GGA-PBEsol run on ZrS3 (zirconium trisulfide) (space group P21/m), Ca_Zr center, 1 out of 8 finished: net spin magnetisation per cell = 1.999 Bohr magnetons, largest atomic spin magnetic moment = 0.206 Bohr magnetons
r²SCAN+D4 run on Cu1 Fr1 O2 (space group Cmcm) (remark: doubtful) finished: me* = 1.75 m_e
SevenNet-l3i5 (machine-learned potential) run on TaTi2O6 (space group P42/mnm) finished: Voigt–Reuss–Hill shear modulus = 90.31 GPa, VRH Young's modulus = 237.0 GPa, elastic constant C11 = 263.8 GPa, elastic constant C12 = 183.1 GPa, elastic constant C13 = 151.9 GPa, elastic constant C33 = 409.4 GPa
SCAN+rVV10 run on Ga2 Nb2 Ti1, slab model of the (100) surface, roughly 14 angstroms thick, using the ordered phase's crystallographic axes (remark: doubtful: the cells may be in different spin or electronic states, so their differences needn't come from the stated change) finished: density of states N(E) averaged over approximately EF ± 0.2 eV = 0.930 states/eV per atom
GGA-PBEsol run on YZrHCl (space group R3m) finished: cell volume per atom = 19.0 Å3/atom
r²SCAN+SOC run on Ir5 Sc4 Y1 (space group P4/mmm), neutral Y_Sc center (8-fold site), 40-atom simulation cell, with respect to the elemental phases (remark: doubtful: it includes the strain energy of another functional's geometry) finished: defect formation enthalpy ΔHf = 0.87 eV
GGA-PBEsol run on BaSrMgPd (space group R3m), (11-20) surface, 11.4 Å film finished: calculated E_gap = 0.00 eV
r²SCAN run on C1 S3 Y4 (space group I4/mmm), Se_S center (site 1 of 2), 1 out of 12 finished: density of states N(E) averaged over approximately EF ± 0.4 eV = 0.294 states/eV per atom
EAM (force field) run on Ag2 Al2 Cu1 (space group Imm2) (remark: doubtful: it relaxed to a cell whose proportions differ from the given one's by over 8%) finished: Voigt–Reuss–Hill shear modulus = 36.59 GPa, VRH Young's modulus = 99.44 GPa, Poisson's ratio (Hill) = 0.359, speed of sound (longitudinal, polycrystalline) = 4.888 km/s, transverse sound velocity vt of the polycrystalline aggregate = 2.293 km/s, ΘD (elastic) = 305.6 K
HSE run on fergusonite LuNbO4 (space group C2/c), Mn substituting for Nb, 1 in 4 finished: a = 7.333 angstrom, b = 10.92 angstrom, unit cell dimension c = 5.155 angstrom, average of the 4 shortest interatomic distances from the doping site = 1.700 angstrom, atomic volume change ΔΩ/Ω0 = -0.618 %
HSE run on WAs2 (space group C2/m), neutral K interstitial, 36-atom cell finished: density of states N(E) averaged over approximately EF ± 0.4 eV = 0.322 states/eV per atom
r²SCAN run on t-hafnia, substitutional vanadium impurity at the Hf site, 12.5% V substitution (remark: doubtful) finished: calculated largest Eg near the Fermi energy = 1.829 eV; vs expt.: undoped HfO2 (phase not stated): band gap = 5.8 eV (approximate)
SCAN+rVV10 run on In1 S1 Se1 Zr1 (space group R3m), (11-20) surface, 7.2 Å slab finished: density of states N(E) averaged over approximately EF ± 0.2 eV = 0.408 states/eV per atom
PET-OMAD-S (machine-learned potential) run on Pt7Sb (space group Fm-3m), neutral Pt vacancy (next to 10 Pt and 2 Sb), 32-atom cell, Pt-rich finished: defect formation enthalpy ΔHf = 0.74 eV
r²SCAN run on stannite-type Cu2HgGeS4, Re_Ge center, 1 out of 4 finished: net spin magnetisation per cell = 1.074 Bohr magnetons, largest atomic spin magnetic moment = 0.520 Bohr magnetons
r²SCAN run on Al3 As4 In3 N2 (space group P3m1), S_As center (site 3 of 4), 1 out of 12 finished: density of states N(E) averaged over approximately EF ± 0.4 eV = 0.075 states/eV per atom